Computed values

crystal	symmetry	case	functional	result
TiNiGe	P-62m	external pressure of 20 GPa	N12	density of states within about 0.2 eV of the Fermi level 0.598 states/eV per atom
NbMo2CrN2	P4mm	+3% biaxial strain in the (001) plane, other dimensions held	PBEsol	density of states within about 0.2 eV of the Fermi level 0.458 states/eV per atom; spin polarisation near the Fermi level 9.06 %; largest spin moment on one atom 2.285 μB; magnetocrystalline anisotropy (positive for an easy axis) 0.042 meV/atom; magnetocrystalline anisotropy per volume (positive for an easy axis) 0.544 MJ/m³; orbital moment of the most magnetic element -0.046 μB
CaYAg2Ga4	Amm2	-4.5% uniaxial deformation along [100]	LDA	density of states within about 0.2 eV of the Fermi level 0.316 states/eV per atom
NbCrPt6	P4/mmm	-	rev-vdW-DF2	density of states within about 0.2 eV of the Fermi level 0.793 states/eV per atom; spin polarisation near the Fermi level 62.30 %; largest spin moment on one atom 3.116 μB
Pt2Ni2Ru3Rh	I4mm	-	HSE06	density of states within about 0.2 eV of the Fermi level 0.757 states/eV per atom
TaRh	P2_1/m	-	AM05	density of states within about 0.2 eV of the Fermi level 0.660 states/eV per atom; mean Fermi velocity 4.681 10⁵ m/s
MoCr2Ge	Ama2	(010) in-plane biaxial strain of -3%	PBEsol	density of states within about 0.2 eV of the Fermi level 0.670 states/eV per atom; energy relative to the unstrained cell 35.95 meV/atom; mean in-plane stress, positive in tension -15.36 GPa
Ti4InSnC2	P-6m2	-	HSEsol	density of states within about 0.2 eV of the Fermi level 0.277 states/eV per atom; shear modulus (Hill average) 117.0 GPa; Young's modulus (Hill average) 281.2 GPa; elastic constant C11 326.7 GPa; elastic constant C12 89.46 GPa; elastic constant C13 70.59 GPa
Pd6InGe	Fmmm	-	WC	density of states within about 0.2 eV of the Fermi level 0.485 states/eV per atom
HfTaSeTe3	Pm	+1% biaxial strain in the (001) plane	rVV10	density of states within about 0.2 eV of the Fermi level 0.510 states/eV per atom; energy relative to the unstrained cell 1.798 meV/atom; mean in-plane stress, positive in tension 0.937 GPa
YCoGeSi	Cmcm	-	r²SCAN-L	density of states within about 0.2 eV of the Fermi level 0.465 states/eV per atom
ordered InGaSe1.5Te1.5	P2/m	-	rev-vdW-DF2	density of states within about 0.2 eV of the Fermi level 0.477 states/eV per atom